{"formula": "reaction of [Ba(C2HO4)(H2O)7]⁺ with H2O in water to give [Ba(C2O4)(H2O)8] and H⁺", "case": "ligand, in any protonation state: oxalate", "xc": "PBE0-D3(BJ)/SMD//B3LYP-D4 with 12 explicit outer waters", "remark": "the same calculation in ωB97M-V/SMD missed its lab check; the method's mean absolute error on like measurements is 2.2 log units", "pK_a at 25 °C": 3.1}
{"formula": "the aqueous equilibrium [CeF4(H2O)3]⁻ ⇌ [CeF4(OH)(H2O)]²⁻ + H2O + H⁺", "xc": "r²SCAN-D4/SMD//B3LYP-D4 with no outer waters and a literature proton hydration energy", "remark": "the same calculation in ωB97M-V/SMD missed its lab check; the method's mean absolute error on like measurements is 4.0 log units; Ce's f orbital was held fixed, which can move it by several kJ/mol", "pK_a at 25 °C": 15.3}
{"formula": "[La(NO3)(H2O)7]2+ = [La(NO3)(OH)(H2O)6]+ + H+ (aqueous)", "case": "ligand, in any protonation state: nitrate", "xc": "PBE0-D3(BJ)/SMD//B3LYP-D4 with no outer waters and a literature proton hydration energy", "remark": "the same calculation in ωB97M-V/SMD missed its lab check; the method's mean absolute error on like measurements is 4.1 log units", "pK_a at 25 °C": 12.9}
{"formula": "the aqueous equilibrium [As(C2O4)(OH)] + H2O ⇌ [As(C2O4)(OH)2]⁻ + H⁺", "case": "ligand, in any protonation state: oxalate", "xc": "ωB97M-V/SMD//B3LYP-D4 with no outer waters and a literature proton hydration energy", "remark": "this method missed its lab check; the method's mean absolute error on like measurements is 4.1 log units", "pK_a at 25 °C": 1.6, "standard Gibbs free energy of reaction at 25 °C [kJ/mol]": 9.4}
{"formula": "loss of H⁺ from [Fe(CH3N5)2(OH)2(H2O)2]⁺ to give [Fe(CH2N5)(CH3N5)(OH)2(H2O)2] in water", "case": "ligand, in any protonation state: 5-aminotetrazolate", "xc": "ωB97M-V/SMD//B3LYP-D4 with 12 explicit outer waters", "remark": "this method missed its lab check; the method's mean absolute error on like measurements is 1.6 log units", "pK_a at 25 °C": 3.9, "standard Gibbs free energy of reaction at 25 °C [kJ/mol]": 22.1}
{"formula": "the aqueous equilibrium [Fe(C3H4N2)2(H2O)4]³⁺ ⇌ [Fe(C3H4N2)2(OH)(H2O)3]²⁺ + H⁺", "case": "ligand, in any protonation state: pyrazole", "xc": "ωB97M-V/SMD//B3LYP-D4 with 12 explicit outer waters", "remark": "this method missed its lab check; the method's mean absolute error on like measurements is 1.6 log units", "pK_a at 25 °C": 0.8, "standard Gibbs free energy of reaction at 25 °C [kJ/mol]": 4.5}
{"formula": "the aqueous equilibrium [MoO2(C3H3O4)2(H2O)] ⇌ [MoO2(C3H2O4)(C3H3O4)(H2O)]⁻ + H⁺", "case": "ligand, in any protonation state: malonate", "xc": "PBE0-D3(BJ)/SMD//B3LYP-D4 with 12 explicit outer waters", "remark": "the same calculation in ωB97M-V/SMD missed its lab check; the method's mean absolute error on like measurements is 2.2 log units; a species often fell apart among outer waters", "pK_a at 25 °C": 1.5}
{"formula": "the aqueous equilibrium [Co(C2O4)(H2O)4]⁺ ⇌ [Co(C2O4)(OH)(H2O)3] + H⁺", "case": "ligand, in any protonation state: oxalate", "xc": "ωB97M-V/SMD//B3LYP-D4 with 12 explicit outer waters plus a DLPNO-CCSD(T) correction found without them", "remark": "the same calculation in ωB97M-V/SMD missed its lab check; the method's mean absolute error on like measurements is 1.9 log units; a large T1 diagnostic", "pK_a at 25 °C": 7.0}